With r2SCAN+rVV10, we obtain for tungsten ditelluride (WTe2) [C2/m] a K_0 of 42 GPa. With r2SCAN, we obtain for lithium pyrosilicate (Li6Si2O7) [R-3] a K_0 of 74 GPa.